| compound | space group | method | result |
|---|---|---|---|
| LaY2Pd9 | P4/mmm | DFT-r2SCAN | resistivity–mean free path product along the worst axis 27.5 ×10⁻¹⁶ Ω m² |
| Ca3Ce2UN6 | C2/m | DFT-r2SCAN | resistivity–mean free path product along the worst axis 132 ×10⁻¹⁶ Ω m²; degree of transport spin polarisation 100 % |
| Bi2Cu2ScO4S2 | I4/mmm | r2SCAN+rVV10 | resistivity–mean free path product along the worst axis 430 ×10⁻¹⁶ Ω m² |
| ScInSn | P2_1/c | DFT-r2SCAN | resistivity–mean free path product along the worst axis 30.0 ×10⁻¹⁶ Ω m² |
| YCu2GaGe | P4/nmm | DFT-r2SCAN | resistivity–mean free path product along the worst axis 16.7 ×10⁻¹⁶ Ω m² |
| Ti4Pd4Au | I4/mmm | DFT-r2SCAN | resistivity–mean free path product along the worst axis 16.7 ×10⁻¹⁶ Ω m²; degree of transport spin polarisation 11 % |
| Y6BiAs3P2 | C2/m | r2SCAN+rVV10 | resistivity–mean free path product along the worst axis 99.2 ×10⁻¹⁶ Ω m² |
| Sr2Ca5Sn3N2 | Cmmm | DFT-r2SCAN | resistivity–mean free path product along the worst axis 360 ×10⁻¹⁶ Ω m² |
| Ba6PtAu2In | R3 | DFT-r2SCAN | resistivity–mean free path product along the worst axis 56.6 ×10⁻¹⁶ Ω m² |
| Ag4Au3Ge | Immm | DFT-r2SCAN | resistivity–mean free path product along the worst axis 14.8 ×10⁻¹⁶ Ω m² |
| V2Mn2Fe2GeSi | P-4m2 | DFT-r2SCAN | resistivity–mean free path product along the worst axis 182 ×10⁻¹⁶ Ω m² |
| Sc6IrAu5 | Cmmm | DFT-r2SCAN | resistivity–mean free path product along the worst axis 14.7 ×10⁻¹⁶ Ω m² |
| Zr4BN2 | Cmcm | DFT-r2SCAN | resistivity–mean free path product along the worst axis 35.1 ×10⁻¹⁶ Ω m² |
| Ca2NiB10 | Pbam | DFT-r2SCAN | resistivity–mean free path product along the worst axis 137 ×10⁻¹⁶ Ω m² |
| Ca2NiIr | R3m | r2SCAN+rVV10 | resistivity–mean free path product along the worst axis 53.2 ×10⁻¹⁶ Ω m² |
| CaLa2InC | P4/mmm | DFT-r2SCAN | resistivity–mean free path product along the worst axis 17.2 ×10⁻¹⁶ Ω m² |
| Sc2Ir3Si4 | Cmce | DFT-r2SCAN | resistivity–mean free path product along the worst axis 30.6 ×10⁻¹⁶ Ω m² |
| Ag8Zn4In | C2/m | DFT-r2SCAN | resistivity–mean free path product along the worst axis 12.1 ×10⁻¹⁶ Ω m² |
| Mg3Cu | Pnma | DFT-r2SCAN | resistivity–mean free path product along the worst axis 18.1 ×10⁻¹⁶ Ω m² |
| Au4In | C2/m | DFT-r2SCAN | resistivity–mean free path product along the worst axis 9.75 ×10⁻¹⁶ Ω m² |
| Ca6RhAu5 | Immm | DFT-r2SCAN | resistivity–mean free path product along the worst axis 12.4 ×10⁻¹⁶ Ω m² |
| ScIr2Ga2 | P4/mbm | DFT-r2SCAN | resistivity–mean free path product along the worst axis 14.3 ×10⁻¹⁶ Ω m²; degree of transport spin polarisation 2 % |
| ScAl3Ge3 | R-3 | DFT-r2SCAN | resistivity–mean free path product along the worst axis 84.8 ×10⁻¹⁶ Ω m² |
| CaHf2Pt2 | I4/mmm | DFT-r2SCAN | resistivity–mean free path product along the worst axis 33.9 ×10⁻¹⁶ Ω m² |